| formula | symmetry | case | theory | volume [Å³/atom] |
|---|---|---|---|---|
| BaCu₂Al | R3̄m, rhombohedral | - | HSEsol | 22.7 |
| WTi3C4 | I4/mmm | - | r²SCAN | 10.1 |
| Si3C | Imm2 | -3% biaxial strain in the (001) plane | vdW-DF3-opt2 | 14.4 |
| GaSb | - | - | TM | 28.7 |